At the r²SCAN+D3(BJ) level, SnTeS4 (space group P2/m) (+1.5% shear strain between [100] and [010]) shows a ΔE vs. the undeformed cell of 0.155 meV/atom and a τ<sub>shear</sub> of 0.142 GPa.

At the MACE-MPA-0 (machine-learned potential) level, Ru<sub>2</sub>Ge<sub>3</sub> (space group R-3c, no. 167) (+0.5% equibiaxial strain in (10-10)) shows a ΔE vs. the undeformed cell of 0.550 meV/atom and a mean in-plane stress (negative in compression) of 1.044 GPa.

According to PBEsol, Ga<sub>5</sub>In<sub>2</sub>PSb<sub>6</sub> (space group R3m, no. 160) ([0001] axis strained uniaxially by +3.6%) has a ΔE vs. the undeformed cell of 9.892 meV/atom and a stress along the uniaxial loading direction (positive for tension) of 3.091 GPa.

At the PET-OMat-S (machine-learned potential) level, Au<sub>4</sub>CoRu<sub>4</sub> (space group I4/mmm, no. 139) (-1.2% equibiaxial strain in (100)) shows a ΔE vs. the undeformed cell of 3.523 meV/atom and a mean in-plane stress (negative in compression) of -3.010 GPa.

At the SevenNet-0 (machine-learned potential) level, Y<sub>3</sub>La<sub>3</sub>P<sub>2</sub>As<sub>4</sub> (space group C2, no. 5) ([010] axis strained uniaxially by -1.5%) shows a ΔE vs. the undeformed cell of 1.398 meV/atom and a stress along the uniaxial loading direction (positive for tension) of -1.113 GPa.

At the PBEsol level, GaIn<sub>3</sub>As<sub>2</sub>Sb<sub>2</sub> (space group Pmm2, no. 25) ([010] axis strained uniaxially by +0.5%) shows a ΔE vs. the undeformed cell of 0.099 meV/atom and a stress along the uniaxial loading direction (positive for tension) of 0.344 GPa.

At the PET-OMAD-S (machine-learned potential) level, B20 ruthenium monosilicide ([110] axis strained uniaxially by +0.8%) shows a ΔE vs. the undeformed cell of 0.566 meV/atom and a stress along the uniaxial loading direction (positive for tension) of 1.845 GPa.

At the r²SCAN+D3(BJ) level, phosphorus trifluoride (space group Ama2, no. 40) (-1.5% equibiaxial strain in (100)) shows a ΔE vs. the undeformed cell of 1.494 meV/atom and a mean in-plane stress (negative in compression) of -0.401 GPa.